Simulation summary

With PET-OMat-S (machine-learned potential), we obtain for Cd₃MgTe₄ [P3m1, No. 156] an E_form of -0.57 eV per atom.